PET-OMat-S (machine-learned potential) predicts that a gold dopant on a silver site (Au$_{\mathrm{Ag}}$) (site 2 of 5) in AgCu (P4mm, No. 99) (on 1 of 20 sublattice sites) has a substitutional energy of -0.3 eV.
MS-PBEl gives the neutral thallium vacancy (V$_{\mathrm{Tl}}$) in TlSnCl$_3$ (thallium trichlorostannate) (R$\bar{3}$, No. 148) (calculated in a cell of 30 atoms) a net magnetic moment of the simulation cell (spin only) of 1 μB and a largest local spin magnetic moment μ$_{spin}$ of 0.356 μB.
PBEsol gives YZn$_2$Al$_2$ (I4/mmm, No. 139) a B$_0$ of 89 GPa.
HSE06 gives the Ag$_4$CuAl$_3$(110) surface (P2/m, No. 10) (4.9 Å thick) a computed electronic band gap of 0.0 eV.